Computed values

Hf3TaOs2N (Fd-3m, No. 227) / r²SCAN / ρ: 16.29 g cm⁻³ / formation energy ΔEcp relative to the most competing phases: -21 meV per atom / cohesive energy: 7.89 eV per atom / electronic density of states at the Fermi level N(EF): 0.45 per eV per atom
Ba24Co7O36(NO4) (P-4m2, No. 115) / r2SCAN+U / ρ: 5.90 g cm⁻³ / formation energy ΔEcp relative to the most competing phases: 4 meV per atom
CuMgHgAlTe4 (I-4, No. 82) / r²SCAN / ρ: 5.57 g cm⁻³ / formation energy ΔEcp relative to the most competing phases: 10 meV per atom / cohesive energy: 2.86 eV per atom
Rb4Lu2MgHfO8 (Pmma) / r2SCAN+rVV10 / ρ: 6.95 g cm⁻³ / formation energy ΔEcp relative to the most competing phases: 52 meV per atom / cohesive energy: 5.59 eV per atom